First-principles data

- tantalum monocarbide (TaC) [Fm-3m, cubic], randomly distributed O_C substitutional defects, concentration 24% on the carbon sublattice, 12.0 per 100 sites overall: PBEsol shortest O–O distance 2.31 Å, smallest separation between any oxygen atom and its nearest carbon neighbour 2.75 Å, smallest separation between any oxygen atom and its nearest tantalum neighbour 2.01 Å, shortest C–C distance 3.05 Å, smallest separation between any carbon atom and its nearest tantalum neighbour 2.04 Å, shortest Ta–Ta distance 2.77 Å